Q: What does r²SCAN give for an In atom (bonded to 6 O; 3.56 Å from the defect) at an O vacancy holding two H (charge 0; as two H on metals; the missing O was bonded to 2 In and 2 Ga; nearest metals In at 1.9 Å, Ga at 2.1 Å, In at 2.1 Å, Ga at 2.9 Å and Ga at 3.4 Å) in In-Ga-O in the amorphous phase (In:Ga at. ratio 2:1) (remark: such values missed their lab check, which had only other elements; a learned potential made the glass; includes a lasting rearrangement of the glass)?
A: The ¹¹⁵In quadrupole coupling C_Q (eQV_zz/h) is -210 MHz and the asymmetry parameter η of the electric field gradient tensor is 0.76.

Q: What does harmonic transition-state theory on r2SCAN+rVV10//rev-vdW-DF2 give for Al–hfac bond scission in Al(hfac)* on rhodium(100), leaving Al* and hfac* (hfac: hexafluoroacetylacetonate) (remark: the same calculation in rev-vdW-DF2 missed its lab check on barriers; a lower path, on which other bonds change too, may exist)?
A: The log10(k$_{f}$/s⁻¹) at 200 °C is -3.1, the log10(k$_{f}$/s⁻¹) at 300 °C is -0.3, the log10(k$_{f}$/s⁻¹) at 400 °C is 1.7 and the log10 of the reverse reaction rate per site in s⁻¹ at unit coverages and 300 °C is 3.6.

Task: estimate the r2SCAN+rVV10//rev-vdW-DF2 result for NH$_{2}$NH on C$_{6}$H$_{6}$/Mo(321) at a precoverage of 1.2 C$_{6}$H$_{6}$/nm² (slab cell with a surface area of 1.67 nm²) (remark: the same calculation in rev-vdW-DF2 missed its lab check on clean surfaces).
Answer: ΔE$_{form}$ (ref. NH$_{3}$(g) and H$_{2}$(g)) -0.21 eV

Q: What does ωB97M-V/SMD//B3LYP-D4 give for the second transition state in the aqueous cleavage of the Si-O bond of Si(CH$_{3}$)(OH)$_{2}$-OSiH$_{3}$ (a low-k organosilicate cluster model) by OH⁻ (1 further explicit water, etchant at 1 mol/L, associative path; at this point: Si-O breaks)?
A: The Si-O Wiberg bond order (bond to the leaving group) is 0.25, the charge of the central Si in Knizia's intrinsic atomic orbital scheme is 1.79 e and the IAO atomic charge on the departing O atom is -1.05 e.